DFT results

formula  symmetry  method  ionization potential [eV]
Ba2Cu2Cd2S5(001) surface  C2/m, monoclinic  DFT (r2SCAN)  4.95